First-principles data

transition-state theory on rev-vdW-DF2//r²SCAN+rVV10 predicts that the reaction MoCl5 → MoCl4* + Cl* at a full inhibitor layer of pinacolborane (bound by HBpin + H* → BC6H12O2* + H2; 2.7 per nm²), less one molecule per cell, on a-Al2O3 (7.2 OH/nm²) (1.11 nm² surface unit cell, gas-phase pressure of 10 Pa) (remark: not checked against measurements; from a constrained structure, not a true saddle; one patch of a glass that a learned potential made; the slab has a lower form; with estimated vibrations) has a log10 of the surface reaction rate constant relative to the adsorbed state, k in s⁻¹, T = 400 °C of 7.0.
transition-state theory on optB88-vdW//r²SCAN+rVV10 predicts that the reaction Ru(cymene)(chd) → Ru(chd)* + cymene* (Ru(cymene)(chd) = (1,3-cyclohexadiene)(p-cymene)ruthenium) at a full inhibitor layer of acetylacetone (enol) (bound by Hacac → C5H7O2* + ½ H2; 3.4 per nm²), less one molecule per cell, on bare TiN(100) (1.78 nm² cell, gas at 10 Pa) (remark: not checked against measurements; from a constrained structure, not a true saddle; its electronic state is in doubt; with estimated vibrations) has a log10 of the surface reaction rate constant relative to the adsorbed state, k in s⁻¹, T = 250 °C of -37.0.
transition-state theory on optB88-vdW//r²SCAN+rVV10 predicts that the reaction HfCpCl3 → Hf(C5H5)Cl2* + Cl* (HfCpCl3 = trichloro(cyclopentadienyl)hafnium) at a full inhibitor layer of butanethiol (bound by BuSH → C4H9S* + ½ H2; 6.1 per nm²), less one molecule per cell, on clean tungsten (110) surface (1.48 nm² surface unit cell, gas-phase pressure of 10 Pa) (remark: not checked against measurements; from a constrained structure, not a true saddle; the inhibitors move aside, over an unknown barrier; the reference layer relaxed to a lower form; the top may be a constrained point on the way into the layer; with estimated vibrations) has a log10 of the surface reaction rate constant relative to the adsorbed state, k in s⁻¹, T = 250 °C of -6.8.
transition-state theory on ωB97M-V//r²SCAN+rVV10 gives the reaction O-[C3H9Si]* + Al(iBu)3 → O-Al(iBu)2* + [C3H9Si]iBu (Al(iBu)3 = triisobutylaluminium) at a full inhibitor layer of (dimethylamino)trimethylsilane (bound by SiMe3(NMe2) + H* → SiC3H9* + C2H7N; 2.8 per nm²) on a-SiO2 (4.1 OH/nm²) (1.45 nm² surface unit cell, gas-phase pressure of 10 Pa) (remark: not checked against measurements; from a constrained structure, not a true saddle; one patch of a glass that a learned potential made; the slab has a lower form; with estimated vibrations) a log10 of the surface reaction rate constant relative to the adsorbed state, k in s⁻¹, T = 250 °C of -8.2.
transition-state theory on ωB97M-V//r²SCAN+rVV10 predicts that the reaction N-H* + Ru(tmm)(CO)3 → N-Ru(CO)3(tmm·H)* (Ru(tmm)(CO)3 = tricarbonyl(trimethylenemethane)ruthenium) on amine-functionalized monoclinic HfO2(001) bearing 3.8 bridging NH2 and 3.8 bridging OH groups per square nanometer (1.06 nm² surface unit cell, gas-phase pressure of 10 Pa) (remark: r2SCAN+rVV10 missed its lab check on sticking probabilities; a lower, reacted state exists; the slab has a lower form; with estimated vibrations) has a log10 of the surface reaction rate constant relative to the adsorbed state, k in s⁻¹, T = 250 °C of -3.2.
transition-state theory on rev-vdW-DF2//r²SCAN+rVV10 gives the reaction [C5H7O2]* + RuCpEt(CO)2 → [C5H7O2]Ru(C5H5)Et(CO)* + CO (RuCpEt(CO)2 = dicarbonyl(cyclopentadienyl)(ethyl)ruthenium) at a full inhibitor layer of acetylacetone (enol) (bound by Hacac → C5H7O2* + ½ H2; 2.5 per nm²), less one molecule per cell, on clean ruthenium (0001) surface (1.57 nm² surface unit cell, gas-phase pressure of 10 Pa) (remark: not checked against measurements; from a constrained structure, not a true saddle; with estimated vibrations) a log10 of the surface reaction rate constant relative to the adsorbed state, k in s⁻¹, T = 250 °C of -0.5.
transition-state theory on rev-vdW-DF2//r²SCAN+rVV10 gives the reaction N-H* + Ru(EtCp)2 → N-Ru(EtCp)* + EtCpH (Ru(EtCp)2 = bis(ethylcyclopentadienyl)ruthenium) at a full inhibitor layer of octylphosphonic acid (bound by OctPO3H2 + NH2* → PC8H18O3* + NH3; 4.3 per nm²) on a-Si3N4 with an areal density of 4.3 per nm² for NH2 and 4.3 per nm² for NH (1.16 nm² surface unit cell, gas-phase pressure of 10 Pa) (remark: not checked against measurements; from a constrained structure, not a true saddle; its edge-sharing tetrahedra may be unusually reactive; one patch of a glass that a learned potential made; other bonds change too; the slab has a lower form; with estimated vibrations) a log10 of the surface reaction rate constant relative to the adsorbed state, k in s⁻¹, T = 250 °C of -68.1.
transition-state theory on rev-vdW-DF2//r²SCAN+rVV10 gives the reaction Hf(MeCp)2Me(OMe) → Hf(MeCp)2Me* + OMe* (Hf(MeCp)2Me(OMe) = methoxo(methyl)bis(methylcyclopentadienyl)hafnium) on bare C54-phase TiSi2(001) (1.57 nm² surface unit cell, gas-phase pressure of 10 Pa) (remark: this method missed its lab check on sticking probabilities; a lower, reacted state exists; the saddle may be that of another motion; the slab has a lower form) a log10 of the surface reaction rate constant relative to the adsorbed state, k in s⁻¹, T = 250 °C of 10.5.
transition-state theory on rev-vdW-DF2//r²SCAN+rVV10 gives the reaction AlEt3 → AlEt2* + Et* (AlEt3 = triethylaluminium) at a full inhibitor layer of aniline (bound by aniline → C6H6N* + ½ H2; 5.4 per nm²), less one molecule per cell, on clean copper (111) surface (1.48 nm² surface unit cell, gas-phase pressure of 10 Pa) (remark: not checked against measurements; from a constrained structure, not a true saddle; with estimated vibrations) a log10 of the surface reaction rate constant relative to the adsorbed state, k in s⁻¹, T = 250 °C of -20.5.
transition-state theory on optB88-vdW//r²SCAN+rVV10 predicts that the reaction Hf(NMe2)4 → Hf(NMe2)3* + NMe2* (Hf(NMe2)4 = tetrakis(dimethylamido)hafnium) at a full inhibitor layer of butanethiol (bound by BuSH → C4H9S* + ½ H2; 6.5 per nm²) on NiAl (110), bare (0.92 nm² surface unit cell, gas-phase pressure of 10 Pa) (remark: not checked against measurements; a surface atom is drawn up, over an unknown barrier; an inhibitor lifts off the surface, over an unknown barrier; an unconfirmed saddle; crowded by its periodic images; includes a rearrangement of the surface; with estimated vibrations) has a log10 of the surface reaction rate constant relative to the adsorbed state, k in s⁻¹, T = 250 °C of -7.4.
transition-state theory on optB88-vdW//r²SCAN+rVV10 predicts that the reaction MoOCl4 → MoOCl3* + Cl* on dimerized Ge(100)-(2×1) surface saturated with one H atom per dimer atom (1.28 nm² surface unit cell, gas-phase pressure of 10 Pa) (remark: r2SCAN+rVV10 missed its lab check on sticking probabilities; an electron probably moves on adsorption; the saddle may be that of another motion; with estimated vibrations) has a log10 of the surface reaction rate constant relative to the adsorbed state, k in s⁻¹, T = 250 °C of 3.7.
transition-state theory on HSE06-D3(BJ)//r²SCAN+rVV10 gives the reaction O-H* + Ru(tmm)(CO)3 → O-Ru(CO)3(tmm·H)* (Ru(tmm)(CO)3 = tricarbonyl(trimethylenemethane)ruthenium) at a full inhibitor layer of butylphosphonic acid (bound by BuPO3H2 + OH* → PC4H10O3* + H2O; 3.4 per nm²), less one molecule per cell, on a-MoO3 with 4.1 OH/nm² (Mo native oxide model) (1.46 nm² surface unit cell, gas-phase pressure of 10 Pa) (remark: not checked against measurements; a structure isn't fully relaxed; from a constrained structure, not a true saddle; one patch of a glass that a learned potential made; the reference layer relaxed to a lower form; with estimated vibrations) a log10 of the surface reaction rate constant relative to the adsorbed state, k in s⁻¹, T = 250 °C of -1.8.